[HSE06 (relaxed in HSE06)] N_O in low-density a-InGaZnO4 (5.53 g/cm³), original O-site coordination: 1 Zn + 3 In at 1.98, 2.15, 2.40 and 2.40 Å, respectively (remark: a learned potential made the glass; not checked against measurements, and a related check on crystals missed; the RPA puts such levels lower in energy; one site in one model): (+/−) CTL below the CBM = 0.39 eV
[HISS] one N atom replacing one O atom in amorphous Ga-Zn oxide (Ga:Zn atomic ratio 1:5), original O-site coordination: 1 Ga + 3 Zn at 1.82, 1.96, 2.02 and 2.38 Å, respectively (remark: a learned potential made the glass; not checked against measurements, and a related check on crystals missed; one site in one model): (+/−) CTL below the CBM = 1.59 eV, (+/−) CTL above the VBM = 1.78 eV
[HSE] interstitial O in amorphous Ga2O3, at a site where it rests at charge 0 as a peroxide ion, with O bonded to Ga at 1.95 Å, Ga at 2.10 Å, and O bonded to Ga at 1.93 Å, Ga at 2.01 Å (remark: a learned potential made the glass; not checked against measurements, and a related check on crystals missed; a single hole may be bound too weakly; one site in one model): (0/−) CTL below the CBM = 1.61 eV, (−/2−) CTL below the CBM = 1.60 eV, (0/−) CTL above the VBM = 2.02 eV, (−/2−) CTL above the VBM = 2.03 eV
[HISS] O_i in a-In-Ga-O (In:Ga = 1:5), where, in charge state 0, a peroxide bond joins an O lying 1.88 Å from Ga and 2.13 Å from In to an O lying 1.96 and 1.98 Å from two Ga atoms (remark: a learned potential made the glass; not checked against measurements, and a related check on crystals missed; a single hole may be bound too weakly; one site in one model): (0/−) CTL below the CBM = 1.63 eV, (−/2−) CTL below the CBM = 1.86 eV, (0/−) CTL above the VBM = 2.59 eV, (−/2−) CTL above the VBM = 2.36 eV
[DD-PBE0] F_O in amorphous In-Ga-Zn-O (In:Ga:Zn = 2:1:2), O site originally coordinated by Ga (1.80 Å), Zn (1.96 Å) and In (2.10 Å) (remark: a learned potential made the glass; not checked against measurements; one site in one model): (+/−) CTL below the CBM = -0.44 eV
[HSE06 (relaxed in HSE06)] interstitial oxygen in amorphous indium gallium zinc oxide (In:Ga:Zn = 1:4:1), at a site where it rests at charge 0 as a peroxide ion, with O bonded to Ga at 1.85 Å, and O bonded to Ga at 1.87 Å, Ga at 2.26 Å (remark: a learned potential made the glass; not checked against measurements, and a related check on crystals missed; one site in one model; includes a lasting rearrangement of the glass; a lower form of another sort isn't counted): (0/−) CTL below the CBM = 0.88 eV, (−/2−) CTL below the CBM = 2.01 eV, (0/−) CTL above the VBM = 2.02 eV, (−/2−) CTL above the VBM = 0.89 eV
[HSE] O_i in a-In-Ga-O (In:Ga = 1:2), where, in charge state 0, a peroxide bond joins an O lying 2.00 Å from Ga and 2.27 Å from In to an O lying 1.91 and 2.02 Å from two Ga atoms (remark: a learned potential made the glass; not checked against measurements, and a related check on crystals missed; the RPA puts such levels lower in energy; one site in one model): (0/2−) CTL below the CBM = 1.19 eV
[r²SCAN] +2 charged peroxide defect (self-trapped holes) in amorphous indium gallium zinc oxide (In:Ga:Zn = 1:3:6), on atoms within a few Å of an O site at the VBM, initial O–Zn bond lengths 1.96, 1.96, 2.02 and 2.04 Å (remark: a learned potential made the glass; not checked against measurements, and a related check on crystals missed; one site in one model; the holes would rather be in the valence band): (2+/0) CTL below the CBM = 1.45 eV, (2+/0) CTL above the VBM = -0.10 eV